Computed values

Bi6HgO4(AsO4)4 (P-1) by DFT-r2SCAN => nearest neighbours (As–O) 1.69 Å, nearest neighbours (Bi–O) 2.10 Å, nearest neighbours (Hg–O) 2.20 Å
CaMgRh (Imma) by DFT-r2SCAN => nearest neighbours (Mg–Rh) 2.74 Å, nearest neighbours (Ca–Rh) 2.83 Å
Sr2RuRhSi2 (P-4m2) by DFT-r2SCAN => nearest neighbours (Rh–Si) 2.37 Å, nearest neighbours (Ru–Si) 2.37 Å, nearest neighbours (Sr–Si) 3.28 Å
Li2AgOsCl8 (P-1) by r2SCAN+rVV10 => nearest neighbours (Os–Cl) 2.30 Å, nearest neighbours (Li–Cl) 2.33 Å, nearest neighbours (Ag–Cl) 2.45 Å
La3Au2 (P4/mbm) by DFT-r2SCAN => nearest neighbours (Au–Au) 3.08 Å, nearest neighbours (La–Au) 3.21 Å
Hf2ZrMn9 (R-3m) by DFT-r2SCAN => nearest neighbours (Mn–Mn) 2.51 Å, nearest neighbours (Hf–Mn) 2.91 Å, nearest neighbours (Zr–Mn) 2.98 Å
Sr2ZrTiO6 (P4mm) by DFT-r2SCAN => nearest neighbours (Ti–O) 1.82 Å, nearest neighbours (Zr–O) 2.03 Å, nearest neighbours (Sr–O) 2.64 Å
Er2SiO4Se (Pbcm) by DFT-r2SCAN => nearest neighbours (Si–O) 1.63 Å, nearest neighbours (Er–O) 2.31 Å, nearest neighbours (Er–Se) 2.85 Å